First-principles data

With LDA, we obtain for monoclinic GaAlO3 (C2/m) a volume of 10 Å³ per atom.
Calculations on a 2D form of PtSnS₄ (#10) (2 layers) with LDA yield an ionization energy of 6.3 eV.
Calculations on the ordered In₀.₅Ga₀.₅P₀.₅As₀.₅ (0 1 0) surface (#8) (8.2 Å film) with r2SCAN yield a calculated band gap of 1.8 eV.
With PBE, we obtain for the AuSrSi₃ (1 0 0) surface (#107) (6.7 Å film) a surface energy of 0.7 J/m².
Calculations on Ti4Ni4PtGeSi2 (Pm) with PBE yield an energy of mixing from Ti2Ni2GeSi and Ti2Ni2PtSi in the P21/m structure of 17.50 meV/atom.
With rev-vdW-DF2, we obtain for a neutral Te antisite on the Bi site (Te_Bi) in AlSb₂BiTe₅ (#156) (36-atom cell) a density of states within about 0.4 eV of the Fermi level of 0.386 states/eV per atom.
With r2SCAN, we obtain for Ga on the Sn site (Ga_Sn) in zinc-blende Sn₀.₅Ge₀.₅ (1 in 16) (remark: doubtful) a density of states within about 0.4 eV of the Fermi level of 0.117 states/eV per atom.
With PBEsol, we obtain for TaVO5 (P21/m) a calculated smallest direct gap of 1.739 eV.
Calculations on GaAl₄InN₆ (#8) with MACE-MPA-0 (machine-learned potential) yield a longitudinal speed of sound in a polycrystal of 8.257 km/s, a transverse speed of sound in a polycrystal of 4.694 km/s and an elastic Debye temperature of 685.8 K.
Calculations on the (111) surface of cubic K2PtBr6 (Fm-3m) (5.8 Å film) with SCAN (remark: doubtful: it includes the strain energy of another functional's geometry) yield a surface energy of 0.1 J/m².
Calculations on the ScRbO₂ (11-20) surface (#166) (6.4 Å film) with PET-MAD-S 1.6 (machine-learned potential) yield a surface energy of 0.8 J/m².
Calculations on the Al₂NP (11-20) surface (#160) (3.5 Å film) with vdW-DF yield an ionization energy of 5.9 eV.
Calculations on a neutral Si vacancy (site 3 of 4) in Si (P-1) (32-atom cell, from the pure elements) with PBE (remark: doubtful: it includes the strain energy of another functional's geometry) yield a formation energy of 2.5 eV.
With PBE+D3(BJ), we obtain for a substitutional As impurity (As_Te) in trigonal Te (#154) (under +1% of biaxial strain in the (0001) plane, 1 in 27) a lattice constant a of 4.353 Å.
With r2SCAN, we obtain for a neutral C vacancy defect (Vac_C) in ordered Hf₀.₅Ti₀.₅C (#166) (28-atom cell) a mean outward shift of the defect site's first shell of neighbours of 0.097 Å and a largest shift of a host atom of 0.134 Å.
With rVV10, we obtain for WTaSSe₃ (#156) (remark: doubtful: the average over energy may be far from the value at the Fermi level itself, and can even change the other way) a density of states within about 0.4 eV of the Fermi level of 0.361 states/eV per atom.